Crystal, Space group, Case, Theory, Remark, Result
am-InGaZnO₄, -, "In atom (bonded to 6 O; 3.71 Å from the defect) at an O vacancy holding one H (charge +1; as H on metal; the missing O was bonded to 3 In and 1 Zn; nearest metals Zn at 2.1 Å, In at 2.1 Å, In at 2.6 Å, In at 2.8 Å and Ga at 3.0 Å)", r2SCAN meta-GGA, "not checked against measurements; a learned potential made the glass; the structure isn't a minimum in HSE06; without the cell's charged background, about 0.2 eV higher per unit of positive charge; with the core hole its sign may differ", "In 1s binding energy shift in the initial-state approximation, relative to the In mean in the pristine film 0.15 eV; initial-state In 1s core-level binding energy shift relative to the same atom in the defect-free structure 0.26 eV"
"(Gd,Ga):Hf₀.₅Zr₀.₅O₂, tetragonal P42/nmc, 3.12% Gd plus 3.12% Ga cation-site substitution with compensating vacancies on 1.56% of O sites", -, "stress-free, one quasi-random Hf15Zr15GdGaO63 cell", r2SCAN+rVV10, -, mean Bader net atomic charge on gadolinium 2.22 e; mean Bader net atomic charge on hafnium 2.73 e; mean Bader net atomic charge on zirconium 2.69 e; mean Bader net atomic charge on gallium 2.00 e; mean Bader net atomic charge on oxygen -1.36 e
amorphous oxide of In and Zn in the atomic ratio 1:1, -, "O atom (bonded to 1 In and 2 Zn; to 1 In and 3 Zn without the defect; 2.97 Å from the defect) at an O vacancy (charge 0; the missing O was bonded to 3 In and 1 Zn; nearest metals In at 2.0 Å, In at 2.4 Å, Zn at 2.6 Å, In at 2.8 Å and Zn at 3.4 Å)", HSE06 on r2SCAN geometries, such values missed their lab check; a learned potential made the glass, ¹⁷O quadrupolar coupling constant C_Q 4.36 MHz
2-atom tungsten cluster on the α-cristobalite SiO₂(101) surface functionalized with 4.9 NH₂ groups per nm², -, "lowest form found, unreacted with the surface", r2SCAN+rVV10, "this method missed its lab check; rests on an intact structure that is metastable against reacting with the surface; the surface is metastable, as it has a lower form", "E_f/atom, referenced to the bulk metal 5.50 eV; cluster binding energy per atom with respect to atoms in vacuum (> 0 if bound) 2.85 eV"
Pt adatom on Pt(100), -, -, r2SCAN+rVV10, -, "distance to the closest Pt atom at the energetically most favorable site 2.59 Å; height h at the preferred adsorption site, above the top atom of the clean surface 1.61 Å; net atomic charge from Bader analysis at the most stable site -0.06 e; abs(ms) of the adatom from Hirshfeld partitioning, lowest-energy adsorption site 0.00 Bohr magnetons"
Ge(100)-(2×1) with one SH and one H on each dimer (SH all on the same side of the row) and adsorbed SiH₄, -, "coverage 0.78 per nm², intact", rev-vdW-DF2//r2SCAN+rVV10, not checked against measurements, Ead (negative values indicate attraction to the surface) -0.17 eV
4H-SiC, P63mc, "Co on Si's site, in its lowest form at each charge", HSE06 hybrid DFT, not checked against measurements, "relaxation volume in charge state 0 1.5 Å^3; strain derivative of the formation energy in charge state 0 under tensile biaxial strain in the (001) plane 34 meV/%; dE_f/dε (uniaxial stress ∥ [100], tensile ε > 0, q = 0) 13 meV/%"
Cl in place of one Si atom 2.3 Å below the Mo/Si-terminated tetragonal MoSi2(110) surface, -, -, rev-vdW-DF2, this method missed its lab check on pure metals, ΔE for host + HCl(g) → host with Cl replacing one Si + ½ H₂(g) + Si(s) 3.39 eV; segregation energy relative to the equivalent site 4.5 Å below the surface (negative if this site is favored) -0.31 eV
hcp Ru(0001) / 7 atomic planes of N-terminated rock-salt TiN(111) / fcc Rh(111) junction, -, "listed from the bottom up, matched at 9:7:9 surface cells, strained by up to 1.4%, each crystal's close-packed rows turned from the last one's by 19° then 19°", RPBE, the same calculation in r2SCAN missed its lab check; an idealized interface, Wa(TiN on bottom Ru) 1.81 J m⁻²; Wad between the TiN and the upper Rh 1.26 J m⁻²
B-substituted wurtzite AlN (4.17% cation-site substitution), -, "stress-free, one quasi-random Al46B2N48 cell", HSE06 hybrid DFT, -, "ε11^S (static, ⊥ c) 7.92; static dielectric constant along c at fixed strain 9.29"
gaseous B(PH3), -, name: (phosphine)boron, ωB97M-V//ωB97X-D3(BJ), a ground state's spin is unsure, B 2p character of the orbital vacated on vertical ionization 71 %; H 1s character of the orbital vacated on vertical ionization 13 %; P 3p character of the orbital vacated on vertical ionization 6 %; residual weight of the vertically ionized orbital after projecting out the occupied free-atom shells 10 %; rms radius of the hole orbital for vertical ionization 1.7 Å
Al(N(CH3)2)2I adsorbed on Al-terminated Al3Ta(110), -, -, detailed balance with unit sticking on rev-vdW-DF2, this method missed its lab check on binding energies, log10(kd/s⁻¹) for desorption at 200 °C -13.2; log10(kd/s⁻¹) for desorption at 300 °C -7.4; log10(kd/s⁻¹) for desorption at 400 °C -3.4
dissociative attachment process e + TaF₃(OH) → F⁻ + TaF₂(OH) in the gas phase, -, -, B2GP-PLYP-D3(BJ)//ωB97X-D3(BJ), not checked against measurements, thermodynamic energy threshold E_thr at 0 K 2.36 eV
amorphous oxide of In and Zn in the atomic ratio 1:3, -, "O atom (bonded to 1 In and 3 Zn at 1.93 to 2.26 Å), defect-free, quenched sample 1", HSE06 on r2SCAN geometries, such values missed their lab check; a learned potential made the glass, ¹⁷O quadrupolar coupling constant C_Q 3.28 MHz
gas-phase dissociative ionization e⁻ + ScMe2(OH) → ScMe2 + OH⁺ + 2 e⁻, -, -, PBE0-D3(BJ)//ωB97X-D3(BJ), not checked against measurements, thermodynamic energy threshold E_thr at 0 K 18.29 eV
antipolar orthorhombic (Pbca) Hf0.5Zr0.5O2 with V on 12.5% of the cation sites and compensating vacancies on 3.12% of the cation sites, -, "stress-free, one quasi-random Zr14Hf13V4O64 cell", r2SCAN+rVV10, -, mean Bader net atomic charge on vanadium 2.32 e; mean Bader net atomic charge on hafnium 2.73 e; mean Bader net atomic charge on zirconium 2.68 e; mean Bader net atomic charge on oxygen -1.29 e
CH₂NH on the Al/Ir-terminated (110) surface of IrAl, -, -, detailed balance with unit sticking on r2SCAN+rVV10//rev-vdW-DF2, the same calculation in rev-vdW-DF2 missed its lab check on binding energies, log10(kd/s⁻¹) for desorption at 200 °C -1.1; log10(kd/s⁻¹) for desorption at 300 °C 2.3; log10(kd/s⁻¹) for desorption at 400 °C 4.6
amorphous oxide of Ga and Zn in the atomic ratio 1:5, -, O atom (of those within 4 Å) whose 1s level changes most at an O vacancy holding one H (charge -1; with two electrons trapped on metals), r2SCAN ΔSCF, not checked against measurements; a learned potential made the glass; some sites may ionize in a larger cell; most sites are probably less stable than at charge +1, 1-standard-deviation spread of the O 1s XPS chemical shift over 6 sites 0.39 eV
tetragonal BaTiO₃, "P4mm, No. 99", substitutional In on the Ti site, r2SCAN meta-GGA, the perfect host is probably unstable at 0 K; this charge state isn't settled, nearest-neighbor In-O distance (charge state 0) 2.11 Å; off-center displacement of In (charge state 0) 0.09 Å
the gas-phase dissociation In(allyl)2 → In(allyl) + allyl, -, -, ωB97M-V//ωB97X-D3(BJ), not checked against measurements; a structure keeps a stray imaginary mode, dissociation energy at 0 K 0.30 eV
reaction Mo(acac)3(g) + 9 H2O(g) → Mo(s) + 15 CO(g) + 39/2 H2(g), -, acac: acetylacetonate, r2SCAN+rVV10//rev-vdW-DF2, "this method missed its lab check, putting depositions too far uphill", "reaction energy (electronic) 28.91 eV; free energy of reaction, ΔGr, at 200 °C and a partial pressure of 1 bar for each gas 8.40 eV; free energy of reaction, ΔGr, at 300 °C and a partial pressure of 1 bar for each gas 5.07 eV; free energy of reaction, ΔGr, at 400 °C and a partial pressure of 1 bar for each gas 1.73 eV"
CHCC* decomposition to CH* + C2* on an Ni-terminated δ-Ni₂Si(100) slab with axes labelled so that b < a < c, -, -, harmonic transition-state theory on optB88-vdW//rev-vdW-DF2, the same calculation in rev-vdW-DF2 missed its lab check on barriers, "log₁₀ of the forward rate constant kf (s⁻¹) at 200 °C -2.4; log₁₀ of the forward rate constant kf (s⁻¹) at 300 °C 0.3; log₁₀ of the forward rate constant kf (s⁻¹) at 400 °C 2.1; log10(k_rev/s⁻¹) at 300 °C, per site at unit coverages 4.4"
gas-phase dissociative electron attachment e⁻ + ZnMe(hmds) → Zn(hmds) + CH3⁻, -, hmds: bis(trimethylsilyl)amido, B2GP-PLYP-D3(BJ)//ωB97X-D3(BJ), not checked against measurements, thermodynamic energy threshold E_thr at 0 K 3.25 eV
perovskite CaTiO₃:Ge (1 Ge_Ti per 8 f.u.), -, "stress-free, space group P-1, pseudocubic axes a ≤ b ≤ c", PBEsol on r2SCAN+rVV10 geometries, not checked against measurements, ⟨Z*aa⟩ of Ca 2.43 e; average Born dynamical charge of Ca along b 2.46 e; average Born effective charge of Ca along the c axis 2.46 e; ⟨Z*aa⟩ of Ti 6.85 e; average Born dynamical charge of Ti along b 6.83 e; average Born effective charge of Ti along the c axis 6.81 e
interstitial H in non-crystalline In-Ga oxide of metal ratio In:Ga = 3:1, -, 180-atom sample no. 1, HSE06 hybrid DFT, a learned potential made the glass; not checked against measurements; the RPA puts such levels lower in energy, "E_CBM − ε(+1/-1) for the lowest-energy site at each q (hydride only at q = -1) -1.10 eV; (+1/-1) charge transition level below the conduction band minimum, between the most stable site of each charge state -0.60 eV"
"surface-bound SiH₃Cl on IrSi (011) in the b < a < c axis setting, Si-terminated", -, -, rev-vdW-DF2, "this method missed its lab check; some starts fell apart, so it may be short-lived", "adsorption energy, with more negative values meaning stronger binding -0.39 eV; reaction energy to form it from the gases SiH₄, HCl and H₂ -1.15 eV"
iridium adatom on tungsten (211), -, -, RPBE, the same calculation in r2SCAN+rVV10 missed its lab check on barriers, "activation energy for adatom hopping along the easiest direction 0.611 eV; hopping diffusion barrier along the second easiest direction 1.209 eV; Ea (exchange mechanism, adatom with surface atom) 1.702 eV"
gaseous CrCp2, -, name: bis(cyclopentadienyl)chromium, ωB97M-V//ωB97X-D3(BJ), -, Cr 3d character of the orbital vacated on vertical ionization 82 %; C 2p character of the orbital vacated on vertical ionization 17 %; rms radius of the hole orbital for vertical ionization 1.4 Å
gas-phase electron-impact dissociative ionization CHFBrI + e⁻ → H⁺ + CFBrI + 2e⁻, -, -, r2SCAN-D4//ωB97X-D3(BJ), -, thermodynamic energy threshold E_thr at 0 K 17.41 eV
amorphous HfO2 with 6.7 OH per nm², -, "reaction C4H12NSi* + H2O → C4H13NOSi + H* at a full inhibitor layer of bis(dimethylamino)dimethylsilane (bound by SiMe2(NMe2)2 + H* → SiC4H12N* + C2H7N; 1.7 per nm²), 1.19 nm² cell", ωB97M-V//r2SCAN+rVV10, r2SCAN+rVV10 missed its lab check on layers' densities and losses; one patch of a glass that a learned potential made, "reaction energy from the separated reactants to the adsorbed products 0.36 eV; reaction energy including product desorption, relative to the separated reactants 1.01 eV; energy cost of desorbing the volatile by-product 0.66 eV"
WCl₄(OH) → WCl₃(OH) + Cl (gas phase), -, -, PBE0-D3(BJ)//ωB97X-D3(BJ), not checked against measurements, dissociation energy at 0 K 3.21 eV
Ti adatom formation via Ti(CH₃CH(CH₃)O)* → Ti* + CH₃CH(CH₃)O* on the Al-terminated (110) face of Al₃Ti, -, -, rev-vdW-DF2, the program warned about an electronic state, Ti-O bond length in the transition state (breaking bond) 2.79 Å; magnitude of the imaginary frequency at the transition state in the rigid-slab approximation 91 cm^-1; net Bader charge of the adsorbate at the transition state -0.40 e; ZPE correction to the forward barrier -0.03 eV